Relaxed structures from a DFT study of the aqueous equilibrium [TiO(OH)4]²⁻ + C7H6O3 ⇌ [Ti(C7H4O3)(OH)4]²⁻ + H2O; ligand, in any protonation state: salicylate

They can include metastable forms and fragments. Learned potentials proposed many of the starting structures.

A dissolved species (7 C, 6 H, 6 O and 1 Ti atoms, charge -2, singlet), relaxed in B3LYP-D4 in a continuum of water:
20
pbc="F F F"
Ti -0.953 2.375 0.525
O -0.955 0.725 -0.575
C -0.368 -0.457 -0.49
C -0.831 -1.499 -1.333
C -0.259 -2.764 -1.298
C 0.804 -3.042 -0.421
C 1.273 -2.03 0.407
C 0.712 -0.737 0.396
C 1.278 0.303 1.303
O 0.731 1.471 1.318
O 2.267 0.041 2.024
H -1.658 -1.277 -2.011
H -0.642 -3.546 -1.96
H 1.255 -4.036 -0.392
H 2.1 -2.225 1.092
O -2.064 3.232 -0.798
O -2.011 2.182 1.82
O 0.11 3.997 0.731
H -1.656 3.39 -1.662
H 0.866 3.896 1.327

A dissolved species (7 C, 6 H, 6 O and 1 Ti atoms, charge -2, singlet), relaxed in B3LYP-D4 in a continuum of water:
20
pbc="F F F"
Ti 0.67 -2.233 1.141
O 1.108 -0.73 -0.075
C 0.526 0.424 -0.36
C 1.298 1.427 -0.998
C 0.751 2.662 -1.322
C -0.594 2.945 -1.027
C -1.367 1.968 -0.411
C -0.839 0.707 -0.068
C -1.736 -0.301 0.57
O -1.23 -1.429 0.938
O -2.952 -0.052 0.729
H 2.343 1.201 -1.224
H 1.375 3.416 -1.809
H -1.025 3.917 -1.278
H -2.414 2.168 -0.179
O 2.302 -3.116 0.619
O 0.995 -1.772 2.727
O -0.3 -3.923 1.082
H 2.343 -3.446 -0.291
H -1.251 -3.833 1.235

A dissolved species (7 C, 6 H, 6 O and 1 Ti atoms, charge -2, singlet), relaxed in B3LYP-D4 in a continuum of water:
20
pbc="F F F"
Ti 0.841 1.44 -1.963
O 0.96 0.915 -0.052
C 0.233 0.12 0.714
C 0.289 0.3 2.12
C -0.449 -0.503 2.98
C -1.27 -1.525 2.473
C -1.327 -1.721 1.099
C -0.594 -0.921 0.2
C -0.683 -1.207 -1.261
O -0.08 -0.416 -2.083
O -1.325 -2.201 -1.67
H 0.929 1.096 2.507
H -0.388 -0.334 4.059
H -1.853 -2.156 3.148
H -1.955 -2.514 0.686
O 2.379 2.58 -1.73
O -0.495 2.455 -2.083
O 1.502 0.957 -3.73
H 2.243 3.421 -1.27
H 1.043 0.213 -4.143

A dissolved species (7 C, 6 H, 6 O and 1 Ti atoms, charge -2, singlet), relaxed in B3LYP-D4 in a continuum of water:
20
pbc="F F F"
Ti -0.358 1.45 2.121
O -0.957 -0.006 0.88
C -0.509 -0.412 -0.293
C -1.394 -1.114 -1.152
C -0.981 -1.575 -2.395
C 0.338 -1.361 -2.834
C 1.221 -0.684 -2.001
C 0.828 -0.199 -0.737
C 1.834 0.498 0.113
O 1.435 1.053 1.212
O 3.035 0.539 -0.23
H -2.417 -1.28 -0.805
H -1.69 -2.107 -3.034
H 0.663 -1.721 -3.812
H 2.25 -0.513 -2.322
O -1.755 0.774 3.303
O -0.909 2.861 1.388
O 0.665 2.064 3.637
H -2.481 0.33 2.842
H 1.181 1.401 4.12

A dissolved species (7 C, 6 H, 6 O and 1 Ti atoms, charge -2, singlet), relaxed in B3LYP-D4 in a continuum of water:
20
pbc="F F F"
Ti -2.366 -0.834 0.693
O -0.397 -1.069 0.681
C 0.606 -0.461 0.071
C 1.867 -1.108 0.043
C 2.963 -0.527 -0.582
C 2.847 0.728 -1.203
C 1.619 1.379 -1.178
C 0.489 0.814 -0.554
C -0.791 1.58 -0.548
O -1.832 1.035 -0.017
O -0.841 2.729 -1.041
H 1.951 -2.084 0.527
H 3.921 -1.055 -0.589
H 3.707 1.186 -1.697
H 1.511 2.357 -1.651
O -2.515 -2.291 1.947
O -3.006 -1.497 -0.715
O -3.721 0.18 1.663
H -2.151 -2.135 2.831
H -3.863 1.074 1.32

A dissolved species (7 C, 8 H, 7 O and 1 Ti atoms, charge -2, singlet), relaxed in B3LYP-D4 in a continuum of water:
23
pbc="F F F"
Ti -0.581 0.867 1.879
O -0.563 0.893 -0.092
C -0.079 0.128 -1.053
C -0.505 0.364 -2.384
C -0.027 -0.401 -3.44
C 0.9 -1.432 -3.21
C 1.331 -1.673 -1.911
C 0.861 -0.917 -0.819
C 1.373 -1.225 0.55
O 0.878 -0.586 1.553
O 2.263 -2.091 0.706
H -1.225 1.168 -2.555
H -0.377 -0.196 -4.456
H 1.277 -2.035 -4.039
H 2.052 -2.468 -1.714
O -1.768 2.381 1.953
O -2.046 -0.402 1.79
O -0.516 0.383 3.765
O 0.885 2.111 2.119
H -2.699 2.132 1.867
H -2.373 -0.73 2.64
H 0.22 0.812 4.224
H 0.72 2.917 2.628

A dissolved species (7 C, 8 H, 7 O and 1 Ti atoms, charge -2, singlet), relaxed in B3LYP-D4 in a continuum of water:
23
pbc="F F F"
Ti 0.207 -2.402 -2.4
O -1.861 2.513 0.29
C -0.973 1.956 1.142
C -0.763 2.565 2.39
C 0.145 2.014 3.291
C 0.86 0.85 2.966
C 0.653 0.247 1.73
C -0.259 0.78 0.801
C -0.474 0.12 -0.522
O -1.317 0.635 -1.323
O 0.196 -0.922 -0.789
H -1.323 3.47 2.634
H 0.299 2.498 4.259
H 1.571 0.423 3.676
H 1.199 -0.658 1.459
O -0.536 -0.983 -3.476
O -0.968 -3.363 -1.65
O 2.02 -2.627 -1.707
O 0.632 -3.475 -3.942
H -0.936 -0.295 -2.907
H 1.318 -3.114 -4.524
H -1.857 1.923 -0.523
H 2.168 -2.153 -0.876

A dissolved species (7 C, 6 H, 6 O and 1 Ti atoms, charge -2, singlet), relaxed in B3LYP-D4 in a continuum of water:
20
pbc="F F F"
Ti -2.404 -0.752 0.578
O -0.442 -1.001 0.738
C 0.606 -0.418 0.183
C 1.851 -1.096 0.216
C 2.992 -0.539 -0.346
C 2.939 0.723 -0.963
C 1.729 1.404 -0.997
C 0.553 0.864 -0.438
C -0.706 1.664 -0.49
O -1.791 1.137 -0.033
O -0.696 2.824 -0.96
H 1.885 -2.076 0.698
H 3.936 -1.09 -0.307
H 3.835 1.162 -1.408
H 1.67 2.387 -1.467
O -2.677 -2.131 1.899
O -2.847 -1.417 -0.903
O -3.881 0.249 1.359
H -2.583 -3.049 1.608
H -3.97 1.155 1.032

A dissolved species with 12 outer waters (7 C, 30 H, 18 O and 1 Ti atoms, charge -2, singlet), relaxed in B3LYP-D4 in a continuum of water:
56
pbc="F F F"
Ti 0.311 1.143 -0.255
O 0.163 0.925 1.725
C -0.442 0.033 2.496
C -0.667 0.348 3.858
C -1.292 -0.554 4.71
C -1.713 -1.81 4.24
C -1.491 -2.139 2.91
C -0.865 -1.241 2.02
C -0.651 -1.659 0.615
O -0.185 -0.808 -0.231
O -0.925 -2.831 0.252
H -0.34 1.324 4.223
H -1.455 -0.278 5.755
H -2.205 -2.518 4.911
H -1.806 -3.111 2.526
O 1.75 2.422 0.08
O -1.073 2.012 -0.642
O 1.174 0.668 -1.952
H 1.644 2.927 0.912
H 1.458 1.419 -2.494
O 3.396 -0.709 -1.18
H 3.92 0.021 -0.781
H 2.572 -0.244 -1.474
O -0.75 -3.314 -2.456
H -0.149 -2.645 -2.869
H -0.738 -3.115 -1.489
O 3.628 -2.247 -3.401
H 4.174 -1.82 -4.079
H 3.705 -1.664 -2.604
O 0.907 -1.459 -3.63
H 1.831 -1.792 -3.639
H 0.946 -0.674 -3.024
O -0.849 5.27 1.643
H -0.555 6.184 1.77
H -0.837 5.128 0.659
O -3.409 -3.024 -2.867
H -3.59 -2.11 -3.133
H -2.417 -3.082 -2.807
O 1.846 4.367 -1.764
H 1.874 3.636 -1.084
H 2.475 5.032 -1.447
O -0.846 4.692 -1.022
H -0.996 3.717 -0.915
H 0.088 4.737 -1.33
O 4.327 1.646 0.015
H 3.379 1.959 0.034
H 4.776 2.247 -0.598
O -3.651 -3.341 -0.104
H -3.67 -3.224 -1.083
H -2.71 -3.18 0.126
O -4.301 -5.883 0.683
H -4.044 -4.977 0.376
H -3.6 -6.462 0.35
O 0.982 3.431 2.648
H 0.584 2.547 2.487
H 0.31 4.078 2.328

A dissolved species with 12 outer waters (7 C, 30 H, 18 O and 1 Ti atoms, charge -2, singlet), relaxed in B3LYP-D4 in a continuum of water:
56
pbc="F F F"
Ti 0.092 0.339 0.326
O 0.465 -0.068 2.223
C 0.018 -1.013 3.034
C 0.026 -0.771 4.429
C -0.425 -1.731 5.326
C -0.895 -2.974 4.868
C -0.899 -3.231 3.503
C -0.456 -2.273 2.569
C -0.471 -2.605 1.121
O -0.227 -1.668 0.269
O -0.714 -3.773 0.735
H 0.396 0.196 4.779
H -0.412 -1.514 6.398
H -1.25 -3.728 5.575
H -1.256 -4.192 3.127
O 1.355 1.77 0.451
O -1.483 0.998 0.393
O 0.524 0.116 -1.554
H 1.2 2.394 1.195
H -0.071 -0.483 -2.063
O -3.238 -0.319 -1.295
H -2.636 0.119 -0.645
H -3.527 0.421 -1.874
O -1.308 -1.502 -2.924
H -1.077 -2.4 -2.583
H -2.041 -1.175 -2.35
O 2.258 -3.572 -2.625
H 2.539 -2.677 -2.296
H 2.344 -3.524 -3.589
O 0.674 3.431 2.625
H -0.272 3.143 2.668
H 0.638 4.37 2.388
O -0.445 -3.987 -2.011
H -0.529 -3.917 -1.027
H 0.514 -3.862 -2.197
O -1.882 2.415 2.644
H -1.808 1.888 1.802
H -2.579 3.066 2.477
O 4.542 0.933 -2.409
H 4.527 1.044 -3.372
H 3.976 1.667 -2.059
O -3.744 1.949 -2.868
H -3.032 2.438 -2.376
H -4.563 2.425 -2.666
O 0.549 2.433 -2.915
H 0.536 1.543 -2.464
H 1.357 2.84 -2.542
O 2.892 -1.167 -1.561
H 3.535 -0.51 -1.913
H 2.023 -0.683 -1.566
O -1.723 3.078 -1.432
H -1.647 2.374 -0.743
H -0.911 2.955 -1.98
O 2.895 2.863 -1.381
H 3.309 3.652 -1.002
H 2.336 2.463 -0.645

A dissolved species with 12 outer waters (7 C, 32 H, 19 O and 1 Ti atoms, charge -2, singlet), relaxed in B3LYP-D4 in a continuum of water:
59
pbc="F F F"
Ti -0.336 0.129 -0.328
O -0.479 -0.023 -2.259
C 0.362 -0.431 -3.198
C 0.187 0.046 -4.517
C 1.043 -0.349 -5.539
C 2.101 -1.237 -5.279
C 2.279 -1.718 -3.987
C 1.43 -1.333 -2.932
C 1.65 -1.898 -1.572
O 0.923 -1.48 -0.6
O 2.532 -2.774 -1.391
H -0.638 0.736 -4.708
H 0.89 0.039 -6.55
H 2.774 -1.545 -6.082
H 3.094 -2.411 -3.769
O -1.595 1.591 -0.289
O -1.708 -1.103 0.144
O 0.292 0.176 1.527
O 1.163 1.413 -0.618
H -2.551 1.362 -0.28
H -2.405 -0.822 0.77
H 1.075 0.726 1.67
H 1.242 1.729 -1.529
O -1.53 1.075 3.295
H -0.836 0.695 2.69
H -1.641 1.98 2.937
O -1.139 -3.37 1.532
H -1.329 -2.603 0.932
H -0.345 -3.057 2.03
O 1.043 -2.16 2.741
H 1.8 -2.504 2.213
H 0.792 -1.307 2.303
O 1.331 3.462 1.117
H 1.278 2.736 0.436
H 0.399 3.575 1.401
O 3.147 -3.188 1.221
H 2.898 -3.06 0.266
H 3.201 -4.148 1.339
O -4.326 0.958 -0.089
H -4.194 0.471 0.759
H -4.843 1.742 0.149
O -1.236 3.191 -2.466
H -1.362 2.614 -1.669
H -0.925 2.579 -3.149
O -1.424 3.389 1.673
H -2.024 4.125 1.486
H -1.519 2.756 0.903
O 3.56 0.606 0.449
H 2.719 0.854 -0.009
H 3.459 1.029 1.327
O -3.62 -0.334 2.216
H -2.902 0.173 2.673
H -3.574 -1.253 2.574
O -3.334 -2.948 3.082
H -3.078 -2.997 4.016
H -2.504 -3.161 2.575
O 2.87 2.028 2.841
H 2.308 2.637 2.293
H 3.555 2.592 3.229

A dissolved species with 12 outer waters (7 C, 32 H, 19 O and 1 Ti atoms, charge -2, singlet), relaxed in B3LYP-D4 in a continuum of water:
59
pbc="F F F"
Ti -0.902 0.103 0.443
O -0.73 0.182 -1.574
C -0.329 -0.705 -2.47
C -0.745 -0.551 -3.816
C -0.351 -1.45 -4.799
C 0.478 -2.54 -4.484
C 0.904 -2.701 -3.171
C 0.518 -1.806 -2.152
C 1.022 -2.02 -0.775
O 0.509 -1.353 0.187
O 1.946 -2.852 -0.555
H -1.392 0.293 -4.062
H -0.696 -1.305 -5.827
H 0.782 -3.249 -5.256
H 1.547 -3.541 -2.905
O -2.25 1.441 0.361
O -2.236 -1.279 0.336
O -0.793 -0.154 2.357
O 0.559 1.4 0.582
H -3.126 1.143 0.045
H -2.009 -2.211 0.534
H -0.147 0.392 2.849
H 0.485 2.069 1.29
O 1.218 1.344 3.873
H 1.885 0.966 3.256
H 0.966 2.196 3.452
O 2.629 -2.51 2.111
H 2.424 -2.691 1.161
H 1.749 -2.57 2.545
O -0.018 -2.579 3.069
H -0.258 -2.726 3.996
H -0.342 -1.653 2.842
O 1.348 5.105 0.415
H 0.738 5.808 0.146
H 1.293 4.425 -0.309
O -1.38 -3.887 1.072
H -2.08 -4.444 1.444
H -0.901 -3.519 1.855
O 2.804 0.304 1.802
H 2.029 0.584 1.257
H 2.732 -0.675 1.886
O 0.325 3.612 2.522
H 0.685 4.192 1.81
H -0.656 3.617 2.404
O -4.5 -0.186 -0.505
H -3.737 -0.741 -0.177
H -5.187 -0.275 0.172
O 1.238 3.068 -1.389
H 1.037 2.385 -0.687
H 0.404 3.091 -1.905
O -2.389 3.448 2.102
H -2.379 2.679 1.463
H -2.834 3.11 2.894
O -1.315 2.657 -2.552
H -1.183 1.737 -2.206
H -1.938 3.06 -1.929
O 4.238 -2.815 -2.066
H 3.397 -2.842 -1.549
H 4.914 -2.581 -1.413
